1T-LiTiS2 [No. 164] / r2SCAN / incompressibility: 60 GPa
MnBe2 [No. 194] / r2SCAN / density: 4.32 g cm⁻³ / energy relative to competing phases: -116 meV/atom / cohesive energy: 3.85 eV atom⁻¹ / Fermi-level density of states: 0.19 per eV per atom [observed: density = 4.494 g/cm³ (X-ray density)]
Ca2BiO2(AsO4) [No. 36] / HSE06 / calculated bandgap: 4.53 eV
cubic Laves phase ZrV2 / r2SCAN, with independent particles / extinction coefficient k of the film at 365 nm: 3.18 / Re(ñ) of the film at 365 nm: 2.37